DFT results

Task: estimate the RPBE on r2SCAN geometries result for one impact of a neutral 25 eV Ar atom on clean (100) surface of silicon with buckled dimers in a p(2×2) arrangement (incidence: normal, aim offset: 0.1 Å from the highest Si, impact parameters: 0.10 Å (Si, top) and 1.82 Å (Si, 1.4 Å below top), slab: 0 K) (remark: not checked against measurements; not converged with the k-mesh; one trajectory, not a mean).
Answer: energy of the relaxed post-impact slab and all outgoing species at rest, relative to the initial slab plus the isolated projectile 3.72 eV